formula	symmetry	system	functional	result
InGaTeO6	P-31c, trigonal	non-spin-polarized	r²SCAN+rVV10	calculated electronic band gap 1.10 eV
Zr3As2N2 (0001)	P-3m1, trigonal	-	PBEsol	E_vac − EF 5.43 eV
P4O6	Cmcm, orthorhombic	-	GW (G0W0 from r²SCAN)	calculated electronic band gap 7.37 eV
LiCuMgSnS4	I-4	-	HSE06	ΔEf -0.95 eV per atom
Cu2ReCl6	P321, trigonal	-	r²SCAN+rVV10	V/N 21.6 Å^3/atom
RhAuSn3	P3m1	-	r2SCAN	mass density 9.66 g/cc; cohesive energy 3.86 eV per atom; electronic DOS g(EF) 0.476 per eV per atom
MgInAlO4	P4122	-	r2SCAN	ΔEf -2.70 eV per atom
MgSb2 (013)	Immm, orthorhombic	-	r²SCAN+rVV10	specific surface energy 0.52 J/m2